DFT results

Formula & Space group & Case & Theory & Mean atomic volume [A^3/atom] \\
\hline
ordered Mg₀.₄Hg₀.₂Zn₀.₄Se & I4̄m2 & pressurized to 1.5 GPa & MACE-MPA-0 (machine-learned potential) & 25.7 \\